First-principles data

At the r2SCAN+U level, CrLi2Mn3O8 (C2/m, monoclinic) shows an energy above the convex hull of 0.0 meV per atom and a crystallographic density Dx of 4.27 g/cm³. At the r2SCAN+rVV10 level, Ag2BaBr8Ir (P-1, triclinic) shows a Br 4p PDOS per atom integrated over occupied states of 5.4 and a centroid of the occupied Br 4p PDOS (EF = 0) of -2.59 eV. At the DFT (r2SCAN) level, Ca2InO8Rh3 (R3m, rhombohedral) shows a volume of 12.8 Å³/atom. At the DFT (r2SCAN) level, CoFe2Ge (P4/mmm, tetragonal) shows a modulus of rigidity of 69.0 GPa, an elastic modulus of 179 GPa, a Poisson coefficient of 0.30, a crystallographic density Dx of 8.27 g/cm³, a modulus of hydrostatic compression of 145 GPa and a universal anisotropy index (5G_V/GR + KV/KR − 6) of 1.5.